Calculations on an O atom (bonded to 1 Ga and 3 Zn; 3.22 Å from the defect) at an O vacancy (charge +2; the missing O was bonded to 1 Ga and 3 Zn; nearest metals Zn at 1.8 Å, Ga at 2.0 Å, Zn at 2.8 Å, Zn at 2.8 Å and In at 3.5 Å) in amorphous InGaZnO₄ with a low mass density of 5.24 g cm⁻³ with HSE06 on r2SCAN geometries (remark: such values missed their lab check; a learned potential made the glass; includes a lasting rearrangement of the glass) yield a C_Q(¹⁷O) of 2.48 MHz.